Simulation summary

ordered Hf₀.₆Ti₀.₄Se₂ (P-3m1, no. 164), neutral V_Hf defect (site 1 of 2), vs. pure elements, 45 atoms/cell / MACE-MPA-0+D3(BJ) (machine-learned potential) / defect formation energy 7.07 eV
BeAg₂SnS₄(100) slab (I-42m, no. 121), t_film = 5.2 Å / HSE06 hybrid DFT / calculated band gap 1.55 eV
ScZrFeSiGe (Cm, no. 8) / HSE12s / calculated band gap 0.00 eV
Rb₂TiCl₄Br₂ (I4/mmm, no. 139) / DFT (PBEsol) / lowest optical phonon at the zone centre (negative if imaginary) 19.46 cm⁻¹
Cs₃K₃TeS₂Se₃ (R3, no. 146) / r2SCAN meta-GGA / calculated band gap 1.25 eV
ErPdGa(001) slab (Pnma, no. 62), t_film = 3.8 Å / DFT (PBEsol) (remark: doubtful: differences from other cells or methods may come from unequal k-meshes, smearings or other settings) / spin polarisation near the Fermi level -80.19 %
Mg₂CdS₃(010) slab (Fdd2, no. 43), t_film = 6.0 Å / HSE06 hybrid DFT / surface energy 0.55 J/m²
BaSrIrGa (Cm, no. 8) / r2SCAN meta-GGA / bulk modulus 25 GPa